DFT-PBEsol run on CaSc2B2O7 (R32), at 2 GPa finished: lowest optical phonon at the zone centre (negative if imaginary) = -32.50 cm⁻¹, mean electronic relative permittivity = 2.870, long-wavelength refractive index (mean over directions) = 1.694, birefringence (extraordinary less ordinary index) = 0.014
DFT (r2SCAN) run on PdAl (Pmmn) finished: lowest optical phonon at the zone centre (negative if imaginary) = 98.31 cm⁻¹
DFT-PBEsol run on BeCdZn2S4 (R3m), -3% biaxial strain in the (0001) plane finished: lowest optical phonon at the zone centre (negative if imaginary) = 39.04 cm⁻¹, mean electronic relative permittivity = 6.155, long-wavelength refractive index (mean over directions) = 2.481
MACE-MPA-0 (machine-learned potential) run on Ti4CuZn (P4/mmm) finished: lowest optical phonon at the zone centre (negative if imaginary) = 101.2 cm⁻¹
DFT-PBEsol run on Ag2RaSiS4 (I-42m) finished: lowest optical phonon at the zone centre (negative if imaginary) = 19.51 cm⁻¹, mean electronic relative permittivity = 6.583, long-wavelength refractive index (mean over directions) = 2.566, birefringence (extraordinary less ordinary index) = -0.217
DFT-PBEsol run on alpha-Mg2C3, +4.5% shear strain between [001] and [010] finished: lowest optical phonon at the zone centre (negative if imaginary) = 100.7 cm⁻¹, mean electronic relative permittivity = 5.613, long-wavelength refractive index (mean over directions) = 2.369
r2SCAN+D3(BJ) run on TeCl3 (Cm) finished: lowest optical phonon at the zone centre (negative if imaginary) = 42.94 cm⁻¹
hybrid DFT (HSE06) run on Ag2CaPbBr6 (R3) finished: lowest optical phonon at the zone centre (negative if imaginary) = 32.43 cm⁻¹
PET-OMAD-S (machine-learned potential) run on ZnIn2Se4 (P-42m) finished: lowest optical phonon at the zone centre (negative if imaginary) = 55.30 cm⁻¹, mean lattice thermal conductivity at 300 K = 5.128 W/(m K), lattice thermal conductivity across the c axis at 300 K = 5.215 W/(m K), lattice thermal conductivity along the c axis at 300 K = 4.952 W/(m K), mean lattice thermal conductivity at 300 K with a single isotope of each element = 5.231 W/(m K)
DFT-PBEsol run on LiSnAs (R-3m), -3% biaxial strain in the (10-10) plane, other dimensions held finished: lowest optical phonon at the zone centre (negative if imaginary) = 70.78 cm⁻¹
MACE-MPA-0 (machine-learned potential) run on Mg3Sn2Se5 (R-3m) finished: lowest optical phonon at the zone centre (negative if imaginary) = 42.67 cm⁻¹
MACE-MPA-0 (machine-learned potential) run on BaZnInGa2 (Imm2) finished: lowest optical phonon at the zone centre (negative if imaginary) = 58.49 cm⁻¹